Computed values

- a-InGaZnO₄ at a low density of 5.53 g/cm³, O atom (bonded to 1 In and 2 Ga; 2.99 Å from the defect) at an O vacancy (charge 0; the missing O was bonded to 1 In and 2 Ga; nearest metals Ga at 1.6 Å, In at 1.7 Å, Ga at 2.5 Å, Zn at 3.0 Å and Ga at 3.5 Å): r2SCAN meta-GGA (remark: not checked against measurements; a learned potential made the glass; with the core hole its sign may differ) ΔEB(O 1s, initial state) with respect to the pristine-film O average 0.07 eV, initial-state O 1s core-level binding energy shift relative to the same atom in the defect-free structure 0.00 eV